Computed values

Crystal & Symmetry & Theory & Mean electron effective mass [electron masses] \\
\hline
ordered W0.5Mo0.5Se2 & Cmm2 & r²SCAN+rVV10 & 0.75 \\
CsPbInF6 & Imma & r²SCAN & 1.00 \\
CsTb(CO3)2 & C2/c & r²SCAN & 1.20 \\
CsCmNb2O7 & Pmc2_1 & r²SCAN & 1.00 \\
Rb2TlAlF6 & Fm-3m & r²SCAN & 1.40 \\
Ca11AlSb9 & Iba2 & r²SCAN+rVV10 & 1.30 \\
potassium magnesium vanadate (KMgVO4) & R-3 & r²SCAN & 13.00 \\
Rb2AgAsS4 & P-1 & r²SCAN+rVV10 & 0.66 \\
AgPF6 & Fm-3m & r²SCAN & 0.65 \\
AgAlMo2O8 & C2/c & r²SCAN & 3.60 \\
Li2NbCl6 & Pnnm & r²SCAN & 8.10 \\
Cd2(SO4)(OH)2 & C2/c & r²SCAN & 0.43 \\
MnInIBr2 & P2_1/m & r²SCAN+U+rVV10 & 1.10 \\
Tutton salt Tl2Ni(SeO4)2·6H2O & - & r²SCAN+U & 1.10 \\
RbBa4P3O & I4/mcm & r²SCAN+rVV10 & 1.10 \\
CsLiTcI6 & P312 & r²SCAN+rVV10 & 5.20 \\
C8H4Br2O2 & C2/c & r²SCAN+rVV10 & 3.80 \\
Rb4Hf5O12 & P-3m1 & r²SCAN & 1.60 \\
LaZn3As3 & Pnma & r²SCAN & 0.34 \\
Tl2VCl3F & Immm & r²SCAN+U+rVV10 & 0.43 \\
C8H10Cu2I3NO2 & P-1 & r²SCAN+rVV10 & 6.00 \\
Cs2La2PaS6 & C2/m & r²SCAN+rVV10 & 2.20 \\
NaLiTcO4 & Cmcm & r²SCAN & 13.00 \\
TlCr3O8 & P-3 & r²SCAN+U & 2.80 \\